At the r2SCAN with HSE06 band edges level, an interstitial H atom in ferroelectric orthorhombic HfO2 (best-case growth conditions for incorporation, μ_H = -0.71 eV with the elemental standard state as zero) (remark: a lower state may be missing; not checked against measurements) shows a defect formation energy of the +1 charge state for EF at the valence band edge of -1.80 eV, a defect formation energy of the -1 charge state for EF at the valence band edge of 6.02 eV and an E_form (EF at midgap) of 1.24 eV.